cubic F$_{6}$He$_{2}$SrTi (Fm$\bar{3}$m), on the lattice of CaHe2TiF6 | DFT (r2SCAN) (remark: without LO-TO splitting) | top optical phonon: 729 cm⁻¹
tetragonal Ag$_{4}$Te$_{4}$Ti (I$\bar{4}$2m) | DFT (PBEsol) (remark: without LO-TO splitting) | top optical phonon: 245 cm⁻¹